Q: What does ωB97X-D3(BJ) give for gaseous VO(OiPr)⁻ (quartet, anion of: isopropoxooxovanadium)?
A: The stockholder (Hirshfeld) charge on V is -0.04 e, the net Hirshfeld charge on the single-atom oxygen ligand of the central vanadium is -0.56 e, the sum of Hirshfeld atomic charges over the isopropoxido ligand is -0.40 e, the Hirshfeld spin on V is 3.02, the spin population (Hirshfeld) of the terminal oxygen attached to the central vanadium is -0.08 and the spin population on the O-i-Pr fragment from Hirshfeld analysis is 0.06.

Q: What does ωB97X-D3(BJ) give for gaseous VCl3(NHMe)⁻ (triplet, anion of: trichloro(methylamido)vanadium)?
A: The stockholder (Hirshfeld) charge on V is 0.25 e, the least positive Hirshfeld partial charge among the chlorine atoms is -0.37 e, the most positive chlorine Hirshfeld atomic charge is -0.35 e, the Hirshfeld charge on the methylamido ligand is -0.19 e, the Hirshfeld spin on V is 1.83 and the minimum Hirshfeld atomic spin population ρ$_{s}$(Cl) is 0.04.

Q: What does ωB97X-D3(BJ) give for gaseous V(OH)⁺ (quartet, cation of: hydroxovanadium)?
A: The stockholder (Hirshfeld) charge on V is 1.06 e, the hydroxo ligand Hirshfeld charge q(OH) is -0.06 e, the Hirshfeld spin on V is 3.01 and the spin population (Hirshfeld) of the hydroxido ligand is -0.01.

Q: What does ωB97X-D3(BJ) give for gaseous VOBr2 (name: dibromooxovanadium)?
A: The stockholder (Hirshfeld) charge on V is 0.51 e, the stockholder (Hirshfeld) charge on O is -0.26 e, the per-atom Br Hirshfeld charge is -0.13 e, the Hirshfeld spin on V is 1.07, the Hirshfeld spin on O is -0.08 and the Hirshfeld spin density on each bromine atom is 0.00.

Task: estimate the ωB97X-D3(BJ) result for gaseous V(OMe)⁻ (quartet, anion of: methoxovanadium).
Answer: stockholder (Hirshfeld) charge on V -0.58 e, Hirshfeld partial charge on the methoxido ligand -0.41 e, Hirshfeld spin on V 2.97 and Hirshfeld spin population of the methoxide ligand 0.03

Task: estimate the ωB97X-D3(BJ) result for gaseous V(SH)3 (name: tris(sulfanyl)vanadium).
Answer: stockholder (Hirshfeld) charge on V 0.33 e, least positive Hirshfeld charge on one sulfanyl ligand -0.12 e, most positive Hirshfeld charge on one sulfanyl ligand -0.10 e, Hirshfeld spin on V 2.02, lowest Hirshfeld spin population on one sulfanyl ligand -0.02 and highest Hirshfeld spin population on one sulfanyl ligand 0.00